Simulation summary

We ran DFT-LDA on GeSc₂SeTe₃ (Imm2, no. 44) (+3% uniaxial strain along [010], other dimensions held) and found that its uniaxial stress, positive in tension is 4.082 GPa.

When LaYAl₂O₆ (R32, no. 155) (+3.6% uniaxial strain along [11-20], other dimensions held) is calculated with r2SCAN meta-GGA, the uniaxial stress, positive in tension is 12.03 GPa.

We ran DFT (PBEsol) on CoCu (P6̄m2, no. 187) (+1.6% uniaxial strain along [11-20]) (remark: doubtful) and found that its uniaxial stress, positive in tension is 3.345 GPa.

When Sn₂CSi₅ (Cmm2, no. 35) (-1% uniaxial strain along [100]) is calculated with WC, the uniaxial stress, positive in tension is -0.907 GPa.

We ran r2SCAN meta-GGA on B-α caesium tin iodide (-2% uniaxial strain along [001]) and found that its uniaxial stress, positive in tension is -0.911 GPa.

When GeSi2N4 (Pm) (+3% uniaxial strain along [010], other dimensions held) is calculated with DFT (PBEsol), the uniaxial stress, positive in tension is 13.49 GPa.

When Pb₃CdSeTe₃ (Pmmm, no. 47) (-1.2% uniaxial strain along [010]) is calculated with DFT (PBE), the uniaxial stress, positive in tension is -1.346 GPa.

We ran DFT (PBEsol) on tetragonal CrB (I41/amd) (-1.5% uniaxial strain along [100], other dimensions held) (remark: doubtful) and found that its uniaxial stress, positive in tension is -9.341 GPa.

We ran PBE+D3(BJ) on BiSbTe₃ (P2/m, no. 10) (+2% uniaxial strain along [010]) and found that its uniaxial stress, positive in tension is 1.007 GPa.

When CrTiCN (P4/mmm, no. 123) (-3% uniaxial strain along [100]) is calculated with DFT-LDA (remark: not the ground state; doubtful), the uniaxial stress, positive in tension is -10.03 GPa.

We ran DFT (PBEsol) on RhCuAl4 (I422) (+2.4% uniaxial strain along [001]) and found that its uniaxial stress, positive in tension is 3.377 GPa.

We ran DFT (PBEsol) on manganese nickel nitride (Mn₃NiN) (P4/mmm, no. 123) (+1% uniaxial strain along [110], other dimensions held) (remark: doubtful) and found that its uniaxial stress, positive in tension is 4.353 GPa.

We ran r2SCAN meta-GGA on KBiHf2O6 (Pmm2) (+3% uniaxial strain along [010], other dimensions held) and found that its uniaxial stress, positive in tension is 7.083 GPa.

We ran DFT (PBEsol) on copper(II) sulphide (CuS) (P4₂/mmc, no. 131) (+1.6% uniaxial strain along [100]) (remark: doubtful) and found that its uniaxial stress, positive in tension is 1.489 GPa.

We ran r2SCAN meta-GGA on SnGeSi₁₄ (P4̄2m, no. 111) (+4.5% uniaxial strain along [001], other dimensions held) and found that its uniaxial stress, positive in tension is 6.720 GPa.

When Sr₂TiFeO₆ (Fm3̄m, no. 225) (+1.5% uniaxial strain along [110]) is calculated with r2SCAN meta-GGA, the uniaxial stress, positive in tension is -0.877 GPa.